crystal	space group	system	method	remark	quadrupole coupling eQVzz/h of ⁷⁵As [MHz]	net spin on the atom (in its Voronoi cell) [electrons]
zinc-blende AsGa	#216	complex of an interstitial H atom and a Ga-site vacancy, charge 0, spin 1, about Cs symmetry, nucleus: As with 3 Ga at 2.44 to 2.46 Å, with the most spin, mean of 2 alike	PBEsol on HSE06 geometries	the ground state is unsure; not a gapped ground state in this method	15.3	0.277
α-quartz O2Si	-	complex of Si-site As and Si-site As, charge +1, spin 1/2, about C1 symmetry, nucleus: As with 4 O at 1.68 Å, part of the defect, 3.15 Å from the atom with the most spin	r2SCAN on HSE06 geometries	this charge is never the stable one	-30.4	0.003